Formula & Space group & Case & expt. & Theory & Remark & Valence band maximum below the vacuum level [eV] \\
\hline
B2CS & I-42d & (110) surface, 7.3 Å film & - & HSEsol & - & 5.52 \\
CrClBr2 & #12 & nanosheet, 2L & - & LAK & - & 7.16 \\
CsAu2P & Cmcm & (010) surface, 7.2 Å film & - & DFT (r2SCAN) & - & 3.15 \\
silicon monophosphide (SiP) & - & Ge(Si) center in a sheet, 1-in-32 replacement & - & hybrid DFT (HSE06) & - & 6.43 \\
BaZnO2 & Pna21 & (010) surface, 11.0 Å film & - & PBEsol+D3(BJ) & - & 3.19 \\
Ba2SrS3 & - & (100)-oriented film, thickness ≈ 11 Å, indexed as {110} in the underlying cubic cell & - & DFT (PBEsol) & - & 3.79 \\
CsAuTe & #51 & (001) facet, slab thickness = 14.5 Å & - & hybrid DFT (HSE06) & - & 3.82 \\
YSc2N3 & #59 & (100) facet, slab thickness = 8.1 Å & - & hybrid DFT (HSE06) & - & 3.17 \\
InBiTe2 & #166 & (11-20) facet, slab thickness = 9.0 Å & - & v2-sregTM & - & 4.21 \\
InGaPSb & #25 & (100) facet, slab thickness = 18.9 Å & - & DFT (PBEsol) & - & 4.47 \\
zinc monoxide (ZnO) & #87 & (100) facet, slab thickness = 8.2 Å & ZnO (P63mc): ionisation energy = 7.92 eV & DFT (r2SCAN) & - & 5.74 \\
Rb2Co2NiS4 & Fmmm & (110) surface, 9.8 Å film & - & HSE12s & - & 4.31 \\
MgNiO3 & #148 & (0001) facet, slab thickness = 18.0 Å & - & TASK & doubtful: the cell may not be fully relaxed & 7.09 \\
LiYS2 & #141 & (001) facet, slab thickness = 11.0 Å & - & WC & - & 4.75 \\
RbNaO & P4/nmm & (100) surface, 4.0 Å film & - & SCAN & - & 1.99 \\
ordered Cd0.4Hg0.6Te & #44 & (100) facet, slab thickness = 4.6 Å & - & DFT (PBEsol) & - & 5.13 \\
SnPt2O6 & #12 & nanosheet, number of layers: 1 & - & DFT (PBEsol) & - & 6.83 \\
Ba2CdP2 & #36 & (100) facet, slab thickness = 8.9 Å & - & DFT (r2SCAN) & - & 3.31 \\
RuSbAs & #14 & (010) facet, slab thickness = 16.1 Å & - & TM & - & 4.89 \\
NaO2Br & #14 & (010) facet, slab thickness = 17.0 Å & - & HISS & - & 6.07 \\
BiAsSe3 & R3m & sheet, 3 layers & - & r2SCAN+rVV10 & - & 5.69 \\
Pb4CdTe5 & - & (100)-oriented film, ~8 Å thick ({322} of the parent cubic lattice), outermost Te replaced by S & - & HISS & - & 5.00 \\
SrPdF6 & R-3m & (11-20) surface, 7.3 Å film & - & HISS & - & 11.39 \\
ordered Cd0.75Zn0.25Te & #26 & (110) facet, slab thickness = 8.6 Å & - & SOGGA & - & 5.26 \\
ordered In0.5Al0.5Bi & #122 & (110) facet, slab thickness = 4.6 Å & - & hybrid DFT (HSE06) & - & 4.84 \\
KLuO2 & #194 & (11-20) facet, slab thickness = 8.4 Å & - & DFT (PBEsol) & - & 3.00 \\
PbPo & Fm-3m & (110) surface, 9.3 Å film & - & TASK & - & 4.65 \\
MgGeF4 & #1 & nanosheet, 2L & - & HLE16 & - & 8.29 \\
FrAsH & #12 & (010) facet, slab thickness = 5.7 Å & - & hybrid DFT (HSE06) & - & 1.99 \\
Zr2TiSn2Se10 & C2/m & sheet, 2 layers & - & N12 & - & 5.42 \\
KRuO3 & #14 & (010) facet, slab thickness = 8.2 Å & - & WC & doubtful & 3.76 \\
cotunnite hafnium(IV) oxide & #62 & (010) facet, slab thickness = 8.2 Å & - & r2SCAN+rVV10 & - & 7.28 \\